DFT results

We ran r²SCAN+D4 on SbOCl$_3$ (I-43m) and found that its magnetic moment is 0.0 μB per atom.
We ran r²SCAN+rVV10 on TlTiTe2 (R3m) (remark: the magnetic order is undecided) and found that its magnetic moment is 0.2 μB per atom.